First-principles data

When silver iodide (space group Cmme) is calculated with PET-OMAD-S+D3(BJ) (machine-learned potential) (remark: doubtful: it relaxed to a cell whose proportions differ from the given one's by over 8%), the lowest ω<sub>opt</sub>(Γ) (< 0 if imaginary) is -41.23 cm^-1.
When β-Al2TiO5 (space group Cmcm) (-0.75% biaxial strain in the (100) plane) is calculated with r²SCAN, the lowest ω<sub>opt</sub>(Γ) (< 0 if imaginary) is 178.2 cm^-1, the average high-frequency dielectric constant is 3.848 and the isotropically averaged refractive index n(λ → ∞) is 1.962. In the lab, unstrained Al2TiO5 (Cmcm) shows a refractive index of 2.06 (at 589 nm, greatest principal value).
We ran GGA-PBEsol on Ba<sub>2</sub>RuCuN (space group P4/mmm) and found that its lowest ω<sub>opt</sub>(Γ) (< 0 if imaginary) is 25.08 cm^-1.
We ran vdW-DF on Sr<sub>2</sub>IrRhN<sub>2</sub> (space group Pmmm) and found that its lowest ω<sub>opt</sub>(Γ) (< 0 if imaginary) is 65.72 cm^-1.
When SrScZn<sub>2</sub>Ga<sub>2</sub> (space group P-3m1) is calculated with r²SCAN, the lowest ω<sub>opt</sub>(Γ) (< 0 if imaginary) is 88.99 cm^-1.
When Ba<sub>2</sub>ZnSn (space group Fm-3m) is calculated with PBEsol+SOC, the lowest ω<sub>opt</sub>(Γ) (< 0 if imaginary) is 59.77 cm^-1.
We ran GGA-PBEsol on rutile-type ZrO2 (space group P42/mnm) and found that its lowest ω<sub>opt</sub>(Γ) (< 0 if imaginary) is 112.1 cm^-1.
We ran HSE12s+SOC on Na2Ag2TiS4 (space group C222) and found that its lowest ω<sub>opt</sub>(Γ) (< 0 if imaginary) is -58.63 cm^-1.
When Mg2KGaS4 (space group I-42m) (on the lattice of Mg2AgGaS4) is calculated with GGA-PBEsol, the lowest ω<sub>opt</sub>(Γ) (< 0 if imaginary) is -28.63 cm^-1, the average high-frequency dielectric constant is 4.366, the isotropically averaged refractive index n(λ → ∞) is 2.090 and the optical anisotropy Δn (n<sub>e</sub> − n<sub>o</sub>) is 0.082.
When CuO (space group P42/mmc) is calculated with r²SCAN, the lowest ω<sub>opt</sub>(Γ) (< 0 if imaginary) is 177.4 cm^-1, the basal-plane ρ<sub>e</sub>-ph at 300 K is 47.90 μΩ·cm, the phonon-limited electrical resistivity ρ<sub>c</sub> at 300 K is 24.03 μΩ·cm, the electron-phonon interaction constant lambda is 0.465 and the conduction-electron mean free path at 300 K is 3.499 nm.
When Ga<sub>5</sub>PBi<sub>3</sub>Sb (space group R3m) is calculated with PET-OMAD-S (machine-learned potential), the lowest ω<sub>opt</sub>(Γ) (< 0 if imaginary) is 23.23 cm^-1.
When Hf<sub>2</sub>PdCu<sub>3</sub> (space group P4mm) is calculated with GGA-PBEsol, the lowest ω<sub>opt</sub>(Γ) (< 0 if imaginary) is 77.50 cm^-1, the basal-plane ρ<sub>e</sub>-ph at 300 K is 23.79 μΩ·cm, the phonon-limited electrical resistivity ρ<sub>c</sub> at 300 K is 75.80 μΩ·cm, the electron-phonon interaction constant lambda is 0.305 and the conduction-electron mean free path at 300 K is 8.277 nm.
We ran PET-OMat-S (machine-learned potential) on TiMnGa (space group I4mm) (on the lattice of VMnGa) and found that its lowest ω<sub>opt</sub>(Γ) (< 0 if imaginary) is 224.2 cm^-1.
We ran EAM (force field) on Co<sub>2</sub>AgAl (space group P3m1) and found that its lowest ω<sub>opt</sub>(Γ) (< 0 if imaginary) is 71.42 cm^-1.
When IrN2 (space group P21/c) (+2.4% uniaxial strain along [010], other dimensions held) is calculated with HSE, the lowest ω<sub>opt</sub>(Γ) (< 0 if imaginary) is 179.0 cm^-1.
We ran r²SCAN on Ca<sub>4</sub>AuCu (space group I422) (-1% biaxial strain in the (001) plane) and found that its lowest ω<sub>opt</sub>(Γ) (< 0 if imaginary) is -37.22 cm^-1.